At the r2SCAN+rVV10 level, Ta grown pseudomorphically on Hf(0001) shows a smaller principal misfit strain relative to its own bcc (110) plane (tensile positive) of -3.3 %, a most tensile principal misfit strain, measured from its own bcc (110) (compression negative) of 18.5 % and a lattice mismatch strain of the film against fcc (111) at the same volume per atom (positive if the film is stretched) of 8.6 %. According to r2SCAN+rVV10, V grown pseudomorphically on Mo(110) has a smaller principal misfit strain relative to its own bcc (110) plane (tensile positive) of 5.6 % and a most tensile principal misfit strain, measured from its own bcc (110) (compression negative) of 5.7 %.